DFT results

* strontium nickel silicide Sr2Ni5Si4 (C2/m): r2SCAN elastic stiffness C44 54.2 GPa, elastic stiffness C55 31.5 GPa, elastic stiffness C66 31.0 GPa, elastic stiffness C15 4.3 GPa, elastic stiffness C25 -7.6 GPa, elastic stiffness C35 17.8 GPa
* NbNi3 (Pmmn): r2SCAN elastic stiffness C11 382 GPa, elastic stiffness C12 139 GPa, elastic stiffness C13 167 GPa, elastic stiffness C22 393 GPa, elastic stiffness C23 163 GPa, elastic stiffness C33 365 GPa
* Y-Cu-Zn compound Y2Cu2Zn (Immm): r2SCAN elastic stiffness C44 22.0 GPa, elastic stiffness C55 28.2 GPa, elastic stiffness C66 52.7 GPa
* Y-Zn-Al compound Y5Zn4Al (P4/mmm): r2SCAN elastic stiffness C11 102 GPa, elastic stiffness C12 44.6 GPa, elastic stiffness C13 50.3 GPa, elastic stiffness C33 99.5 GPa, elastic stiffness C44 55.5 GPa, elastic stiffness C66 54.0 GPa
* C4H8AgNO3S2 (P21/c): r²SCAN+rVV10 elastic stiffness C46 0.7 GPa
* InKGe2O6 (C2/c): r2SCAN elastic stiffness C11 152 GPa, elastic stiffness C12 77.7 GPa, elastic stiffness C13 55.0 GPa, elastic stiffness C22 150 GPa, elastic stiffness C23 59.7 GPa, elastic stiffness C33 183 GPa
* Al2Si4O12 (P-1): r²SCAN+rVV10 elastic stiffness C44 28.3 GPa, elastic stiffness C55 14.5 GPa, elastic stiffness C66 76.0 GPa, elastic stiffness C14 -2.0 GPa, elastic stiffness C15 4.3 GPa, elastic stiffness C16 6.6 GPa
* Sr-Mg-Zn compound Sr12MgZn6 (Im-3): r2SCAN elastic stiffness C11 32.0 GPa, elastic stiffness C12 10.6 GPa, elastic stiffness C44 10.0 GPa
* Pd5SbTe (P4/mmm): r2SCAN elastic stiffness C11 170 GPa, elastic stiffness C12 91.8 GPa, elastic stiffness C13 128 GPa, elastic stiffness C33 148 GPa, elastic stiffness C44 52.7 GPa, elastic stiffness C66 8.2 GPa
* Ag2BaSiSeS3 (P1): r2SCAN elastic stiffness C45 1.7 GPa, elastic stiffness C46 2.4 GPa, elastic stiffness C56 -4.4 GPa
* Ba-Pd-Zn compound Ba2Pd2Zn3 (C2/m): r2SCAN elastic stiffness C44 40.3 GPa, elastic stiffness C55 22.3 GPa, elastic stiffness C66 19.2 GPa, elastic stiffness C15 -7.5 GPa, elastic stiffness C25 4.4 GPa, elastic stiffness C35 9.7 GPa
* lanthanum silver oxide La3AgO (Cmcm): r²SCAN+rVV10 elastic stiffness C11 90.3 GPa, elastic stiffness C12 42.5 GPa, elastic stiffness C13 50.4 GPa, elastic stiffness C22 81.4 GPa, elastic stiffness C23 43.4 GPa, elastic stiffness C33 95.5 GPa
* holmium rhodium germanide HoRhGe2 (Immm): r2SCAN elastic stiffness C44 59.5 GPa, elastic stiffness C55 34.1 GPa, elastic stiffness C66 55.8 GPa
* tantalum tungsten sulfide TaWS4 (Pm): r²SCAN+rVV10 elastic stiffness C44 14.3 GPa, elastic stiffness C55 14.4 GPa, elastic stiffness C66 84.7 GPa, elastic stiffness C15 -3.9 GPa, elastic stiffness C25 3.1 GPa, elastic stiffness C35 -0.1 GPa
* titanium tantalum phosphide TiTaP (Pnma): r2SCAN elastic stiffness C11 328 GPa, elastic stiffness C12 143 GPa, elastic stiffness C13 96.1 GPa, elastic stiffness C22 300 GPa, elastic stiffness C23 137 GPa, elastic stiffness C33 367 GPa
* SrMgSb2 (Pnma): r²SCAN+rVV10 elastic stiffness C11 60.2 GPa, elastic stiffness C12 17.4 GPa, elastic stiffness C13 18.6 GPa, elastic stiffness C22 92.7 GPa, elastic stiffness C23 20.9 GPa, elastic stiffness C33 80.7 GPa
* Sc-Au-Ga compound Sc4Au3Ga (R-3m): r2SCAN elastic stiffness C11 170 GPa, elastic stiffness C12 83.7 GPa, elastic stiffness C13 70.5 GPa, elastic stiffness C33 180 GPa, elastic stiffness C44 36.4 GPa, elastic stiffness C14 -16.4 GPa
* Zr2Mn2Sn (Cmmm): r2SCAN elastic stiffness C11 108 GPa, elastic stiffness C12 58.9 GPa, elastic stiffness C13 77.3 GPa, elastic stiffness C22 177 GPa, elastic stiffness C23 68.7 GPa, elastic stiffness C33 145 GPa
* scandium indium aluminum oxide ScIn2AlO6 (R3): r2SCAN elastic stiffness C11 349 GPa, elastic stiffness C12 159 GPa, elastic stiffness C13 113 GPa, elastic stiffness C33 264 GPa, elastic stiffness C44 89.1 GPa, elastic stiffness C14 10.0 GPa
* TiCuAl (Imma): r2SCAN elastic stiffness C11 271 GPa, elastic stiffness C12 57.8 GPa, elastic stiffness C13 78.5 GPa, elastic stiffness C22 262 GPa, elastic stiffness C23 74.8 GPa, elastic stiffness C33 250 GPa
* C20H28MgNa2O26 (C2/m): r²SCAN+rVV10 elastic stiffness C44 11.6 GPa, elastic stiffness C55 11.2 GPa, elastic stiffness C66 2.6 GPa, elastic stiffness C15 -1.3 GPa, elastic stiffness C25 -4.2 GPa, elastic stiffness C35 10.4 GPa
* Nb-Rh-Pt compound NbRh6Pt2 (C2/m): r2SCAN elastic stiffness C44 173 GPa, elastic stiffness C55 124 GPa, elastic stiffness C66 171 GPa, elastic stiffness C15 28.3 GPa, elastic stiffness C25 5.8 GPa, elastic stiffness C35 -38.6 GPa
* molybdenum telluride Mo3Te4 (R-3): r2SCAN elastic stiffness C11 61.6 GPa, elastic stiffness C12 20.6 GPa, elastic stiffness C13 28.9 GPa, elastic stiffness C33 50.0 GPa, elastic stiffness C44 29.2 GPa, elastic stiffness C14 19.2 GPa
* Pr2(C2O4)(HPO3)2·4H2O (P-1): r2SCAN elastic stiffness C44 14.3 GPa, elastic stiffness C55 13.2 GPa, elastic stiffness C66 20.3 GPa, elastic stiffness C14 -0.9 GPa, elastic stiffness C15 6.6 GPa, elastic stiffness C16 -7.9 GPa